First-principles data

WC run on CuNi (space group R3̄m) finished: density of states within about 0.2 eV of the Fermi energy = 1.117 states/eV per atom, average v_F = 2.675 10⁵ m/s, electron spin polarization in an energy window around E_F = -59.46 %, largest on-site spin moment = 0.427 Bohr magnetons
SCAN run on Sc₃La₂P₄As (space group Imm2) finished: density of states within about 0.2 eV of the Fermi energy = 0.082 states/eV per atom
DFT-LDA run on V₃S₄Se₂ (space group P3m1), using the Sn₃S₄Se₂ cell parameters finished: density of states within about 0.2 eV of the Fermi energy = 1.218 states/eV per atom, electron spin polarization in an energy window around E_F = 89.85 %, largest on-site spin moment = 1.254 Bohr magnetons
HSE06 hybrid DFT run on ordered In₀.₅GaAl₀.₅NAs (space group Pm), at p = 2 GPa finished: density of states within about 0.2 eV of the Fermi energy = 0.086 states/eV per atom
HISS run on Sn₂Al₃RuTi₃ (space group P6̄2m) finished: density of states within about 0.2 eV of the Fermi energy = 0.405 states/eV per atom
DFT (PBEsol) run on Hg4SSe2Te (space group C2/m) finished: density of states within about 0.2 eV of the Fermi energy = 0.415 states/eV per atom, VRH shear modulus G = 21.26 GPa, Hill-averaged Young's modulus = 57.61 GPa, isotropic Poisson ratio (VRH) = 0.355, longitudinal sound velocity v_l (polycrystalline) = 3.078 km/s, transverse sound velocity v_t of the polycrystalline aggregate = 1.459 km/s
DFT (PBEsol) run on Co₃IrNb₂ (space group R3̄m) finished: density of states within about 0.2 eV of the Fermi energy = 1.542 states/eV per atom, VRH shear modulus G = 129.7 GPa, Hill-averaged Young's modulus = 336.1 GPa, elastic stiffness c11 = 462.5 GPa, elastic stiffness c12 = 177.5 GPa, elastic stiffness c13 = 187.1 GPa
r2SCAN meta-GGA run on AlIrHf (space group F4̄3m) finished: density of states within about 0.2 eV of the Fermi energy = 1.729 states/eV per atom, average v_F = 1.958 10⁵ m/s